Simulation summary

Y₂PtAg (space group Fm3̄m, cubic) was studied in r²SCAN (remark: without LO-TO splitting), where its top zone-centre optical mode equals 171 cm-1.
Co₂TaSi₃ (space group P4̄m2, tetragonal) was studied in PET-OMat-S (machine-learned potential), where its single-crystal elastic constant C44 equals 27.98 GPa, its Hill-averaged Poisson ratio equals 0.374, its polycrystalline P-wave velocity equals 5.685 km/s, its transverse elastic wave velocity in the polycrystal equals 2.552 km/s and its Θ_D (elastic) equals 355.4 K.
Within HISS, NbNiIrPt (space group Pmmm) is found to have a D(E) averaged from about 0.2 eV below to about 0.2 eV above E_F of 0.222 states/eV per atom and an avg. Fermi velocity v_F of 5.249 10⁵ m/s.
Within r²SCAN, ScAlN₂ (space group P3m1, trigonal) (remark: without LO-TO splitting) is found to have a top zone-centre optical mode of 690 cm-1.
rock salt burnt lime (space group Fm3̄m, cubic) (+1.6% uniaxial strain along [110], other dimensions held) was studied in r²SCAN+D3(BJ), where its E(ε) − E(0) equals 2.436 meV per atom and its uniaxial tensile stress (negative in compression) equals 3.535 GPa.
PtRh₂Cu (space group Cmmm, orthorhombic) was studied in HSE06, where its theoretical E_gap equals 0.00 eV.
FrPtH₂ (space group Cmcm, orthorhombic) was studied in r²SCAN-L, where its mean atomic volume equals 23.1 A^3/atom.
Within HSE06, CdGa₄P₄Se (space group R3m, rhombohedral) (+1.8% shear strain between [1-100] and [11-20]) is found to have a theoretical E_gap of 2.03 eV.
Within HSE06, Ta3NbCr8 (space group P-4m2) is found to have a mean atomic volume of 13.5 A^3/atom.
Within r²SCAN, barium trisulfide (BaS₃) (space group P4̄2₁m, tetragonal) (+1.5% biaxial strain in the (001) plane, other dimensions held) is found to have an E(ε) − E(0) of 3.012 meV per atom and a half-trace of the in-plane stress tensor (compression negative) of 1.385 GPa.
Within PBEsol, Mo₃Rh₂Pt (space group P6̄m2, hexagonal) is found to have a formation enthalpy of -0.14 eV/atom.
Zr₈Co₂CuNi (space group P422, tetragonal) was studied in PBEsol, where its D(E) averaged from about 0.4 eV below to about 0.4 eV above E_F equals 1.171 states/eV per atom, its G_H equals 27.06 GPa, its E_VRH equals 75.83 GPa, its single-crystal elastic constant C11 equals 175.9 GPa, its single-crystal elastic constant C12 equals 135.1 GPa and its single-crystal elastic constant C13 equals 92.72 GPa.
Within PET-OMAD-S (machine-learned potential), PbCd₃Te₄ (space group Cm, monoclinic) is found to have a mean atomic volume of 34.3 A^3/atom.
HfTa2Nb2 (space group C2/m) (on the lattice of TiTa2Nb2) was studied in r²SCAN, where its mean nearest-neighbor separation equals 2.814 Å and its mean Hf-site bond distance (CN = 14) equals 3.048 Å.
Within HSE06, Ga₄AlSb₅ (space group I4̄, tetragonal) (remark: without LO-TO splitting) is found to have a top zone-centre optical mode of 309 cm-1.
Within rMS-RPBEl, ZnSiN2 (space group R-3m) (-0.5% uniaxial strain along [11-20]) is found to have a theoretical lowest direct band-gap energy E_dir of 3.061 eV.
SnAlSe (space group P4/nmm, tetragonal) was studied in optB88-vdW, where its formation enthalpy equals -0.09 eV/atom.
Experimentally, CdSnO3 (R-3) has a band gap of 3.07 eV (ilmenite). ilmenite CdSnO3 (space group R-3) was studied in HSE06, where its theoretical E_gap equals 2.80 eV.
As measured, unstrained VRu (CsCl type, Pm-3m) has a band gap of 0 eV (a metal, no gap). Within GW (G0W0 from PBE), B2 VRu (space group Pm-3m) (+3% biaxial strain in the (110) plane) is found to have a theoretical E_gap of 0.00 eV.
Within r²SCAN, ZrMo2Si6 (space group C222) (remark: doubtful: the average over energy may be far from the value at the Fermi level itself, and can even change the other way) is found to have a D(E) averaged from about 0.2 eV below to about 0.2 eV above E_F of 0.233 states/eV per atom.
Within r²SCAN, TiGeO₄ (space group I4̄m2, tetragonal) (-2.4% biaxial strain in the (110) plane) is found to have a theoretical lowest direct band-gap energy E_dir of 2.990 eV.
Within PBEsol, NbPt₂ (space group Immm, orthorhombic) (+2% uniaxial strain along [010]) is found to have a theoretical E_gap of 0.00 eV.
Within r²SCAN, Na₅PS (space group P4/mmm, tetragonal) (remark: doubtful) is found to have a reciprocal of the direction-averaged inverse hole effective mass of 0.776 m_e.
Os₂Se₅ (space group C2/m, monoclinic) was studied in PBEsol (remark: without LO-TO splitting), where its top zone-centre optical mode equals 386 cm-1.
As measured, unstrained GeSe (orthorhombic, Pnma) has a band gap of 1.1 eV (indirect). Within sX-LDA, α-GeSe (space group Pnma) (-1% uniaxial strain along [010]) is found to have a theoretical E_gap of 1.07 eV.
Nb₂MoPt (space group Fm3̄m, cubic) was studied in PBEsol, where its single-crystal elastic constant C44 equals 93.77 GPa, its ħω_p (directional average) equals 5.653 eV, its orientationally averaged ρλ figure of merit equals 6.441 10⁻¹⁶ Ω m² and its Hill-averaged Poisson ratio equals 0.403.
Within LDA, MnAl2Te4 (space group I-42m) (+1.12% shear strain between [001] and [110]) is found to have a net magnetic moment μ of 0.00 μB per atom.
Within PBEsol, CoPt₂Ni (space group P1̄, triclinic) is found to have a net magnetic moment μ of 0.78 μB per atom.
Within r²SCAN+D3(BJ)-ATM, Ba₃In₂O₆ (space group I4/mmm, tetragonal) is found to have a direction-averaged optical dielectric constant of 4.239 and a n_∞ (orientational average) of 2.059.
SnGe (space group Cm, monoclinic) was studied in HSE03, where its mean atomic volume equals 29.0 A^3/atom.
Hg₂AuCu (space group P4/mmm, tetragonal) was studied in rev-vdW-DF2, where its mean atomic volume equals 18.4 A^3/atom.
Within r²SCAN, Sr₂Ru₄Ge₂AsP (space group Amm2, orthorhombic) (-2% biaxial strain in the (100) plane) (remark: without LO-TO splitting) is found to have a top zone-centre optical mode of 387 cm-1.